Compound  Space group  Case  expt.  Method  Remark  Result
ullmannite-type PdSbS(001) surface  -  9.4 Å film  -  PBE  -  E_surf 0.42 J/m²
ThRhSi3(100) surface  I4mm, tetragonal  6.4 Å film  -  r2SCAN  -  E_surf 1.35 J/m²
In2AlAs2Sb  P3m1  Cd substituting for In (next to 3 As and 1 Sb), 25% Cd  -  PBEsol  -  calculated electronic gap between occupied and empty levels 0.000 eV
SnGeBi4Te8  C2/m, monoclinic  -  -  PBE0@PBE  -  calculated smallest direct gap 1.196 eV
CdGeN2  P3m1  -  -  MACE-MPA-0 (machine-learned potential)  -  volume per atom 14.0 Å³/atom
CsCl-type KBr  -  Se atom occupying a Br lattice site, 1 in 16  -  LDA  -  net spin magnetic moment per cell 1 Bohr magnetons; highest spin moment of any atom 0.817 Bohr magnetons
hexagonal Na3Sb  P63/mmc  neutral Cu interstitial, 24-atom cell  -  r2SCAN  doubtful: the moment doesn't fit the electron count, so bands are partly filled on this k-mesh  net spin magnetic moment per cell 0.847 Bohr magnetons; highest spin moment of any atom 0.015 Bohr magnetons
MgCdS2  P3m1, trigonal  As atom occupying a S lattice site (next to 3 Cd and 1 Mg), 1 in 18  -  LDA  -  net spin magnetic moment per cell 1 Bohr magnetons; highest spin moment of any atom 0.519 Bohr magnetons
TaWS3Se  P3m1, trigonal  -  -  rSCAN  -  electronic density of states near the Fermi level (within about 0.4 eV) 0.323 states/eV per atom
LiGaS2(11-20) surface  R3m, rhombohedral  3.6 Å film  bulk LiGaS2 (Pna21): band gap = 4.15 eV  HSE06@PBE  -  calculated smallest direct gap 4.308 eV
TiSiGe(110) surface  F222, orthorhombic  4.3 Å film  -  PET-OMat-S (machine-learned potential)  -  E_surf 1.66 J/m²
InGa3Se3S  P3m1, trigonal  P atom occupying a Se lattice site (site 1 of 3), 1 in 12  -  LDA  doubtful: the moment doesn't fit the electron count, so bands are partly filled on this k-mesh  calculated widest band gap in the vicinity of the Fermi level 0.263 eV; calculated electronic gap between occupied and empty levels 0.000 eV
Li4H8O4I3Cl  Pm, monoclinic  -  -  PBEsol  -  average electron effective mass 0.34 mₑ
VPBr  P63mc  sheet, 3 layers  -  PBE+D3(BJ)  doubtful  workfunction 4.12 eV
Ga4P3As  P3m1  -  GaP0.75As0.25 (alloy, F-43m): band gap = 2.12 eV (300 K, indirect, single-crystal epitaxial film, optical measurement)  HSE06  -  calculated widest band gap in the vicinity of the Fermi level 1.711 eV; calculated electronic gap between occupied and empty levels 1.711 eV
LaY2S3  Immm  -  -  revTPSS  -  electronic density of states near the Fermi level (within about 0.4 eV) 0.480 states/eV per atom
Zr2CN(10-10) surface  R-3m, rhombohedral  4.7 Å film  -  PBE  -  E_surf 3.11 J/m²
BaH2(100) surface  Pnma, orthorhombic  16.6 Å film  -  vdW-DF-cx  -  CBM depth below vacuum 1.64 eV
W2Mo2S7Se  P3m1, trigonal  neutral W vacancy (next to 3 S and 3 Se), 36-atom cell  -  r²SCAN+D3(BJ)  -  mean outward displacement of first-shell atoms from the defect site -0.015 angstrom; largest atomic shift in the host crystal 0.129 angstrom
L10 NiPd  -  -  -  PET-OMat-S (machine-learned potential)  -  heat of formation 0.02 eV per atom
Sc2AlN3(010) surface  Immm, orthorhombic  4.5 Å film  -  PBE  -  ionization potential 3.71 eV
InGaNAs  P3m1  (11-20) surface, 7.4 Å film  -  PBE  -  CBM depth below vacuum 4.39 eV
Ni2Pd2Pt2Si3  Amm2, orthorhombic  -  -  SevenNet-l3i5 (machine-learned potential)  doubtful: it relaxed to a cell whose proportions differ from the given one's by over 8%  volume per atom 13.9 Å³/atom
Zn4SiGe3N8  P1  -  -  PBEsol  -  hole effective mass m_h* harmonically averaged over directions 0.609 mₑ; energy relative to the composition-weighted average of ZnGeN2 and ZnSiN2 in their Pna21 forms 3.708 meV/atom